r2SCAN+rVV10 predicts that Y5GaTe4 [I4/m, tetragonal] has a states at Fermi level with spin-orbit coupling of 0.36 per eV per atom.
DFT-r2SCAN gives Ag2SnBi [P4/mmm, tetragonal] a states at Fermi level with spin-orbit coupling of 0.39 per eV per atom.
r2SCAN+rVV10 predicts that Y4AsTe2S [P2/m, monoclinic] has a states at Fermi level with spin-orbit coupling of 0.36 per eV per atom.
DFT-r2SCAN predicts that Hf2Pd9Te [P4/mmm, tetragonal] has a states at Fermi level with spin-orbit coupling of 0.48 per eV per atom.
r2SCAN+rVV10 gives Fr5PdO2Se [P4/mmm] a states at Fermi level with spin-orbit coupling of 0.39 per eV per atom.
DFT-r2SCAN predicts that Ca2IrBiN [P4/mmm, tetragonal] has a states at Fermi level with spin-orbit coupling of 0.47 per eV per atom.
DFT-r2SCAN gives TiTa3Ru4 [Pmmm, orthorhombic] a states at Fermi level with spin-orbit coupling of 0.87 per eV per atom and a cohesive energy with spin-orbit coupling of 6.92 eV/atom.
DFT-r2SCAN gives HfTiInAl [P4mm, tetragonal] a states at Fermi level with spin-orbit coupling of 0.71 per eV per atom.
DFT-r2SCAN predicts that PuOs4P12 [Im-3] has a states at Fermi level with spin-orbit coupling of 0.12 per eV per atom.
DFT-r2SCAN predicts that LaAu2InGa [P4/nmm] has a states at Fermi level with spin-orbit coupling of 0.54 per eV per atom.
DFT-r2SCAN gives Mg14SnSb [P-6m2, hexagonal] a states at Fermi level with spin-orbit coupling of 0.38 per eV per atom.
DFT-r2SCAN gives Hf4IrAs [P4/mcc] a states at Fermi level with spin-orbit coupling of 0.79 per eV per atom.
DFT-r2SCAN gives BaHg [Pm-3m] a states at Fermi level with spin-orbit coupling of 0.65 per eV per atom.
DFT-r2SCAN predicts that Tl2MnInO6 [P1, triclinic] has a states at Fermi level with spin-orbit coupling of 0.06 per eV per atom.
DFT-r2SCAN predicts that MnAu4Zn2 [I4/mmm] has a states at Fermi level with spin-orbit coupling of 0.39 per eV per atom.
r2SCAN+rVV10 predicts that VS4I [P-1, triclinic] has a states at Fermi level with spin-orbit coupling of 0.32 per eV per atom.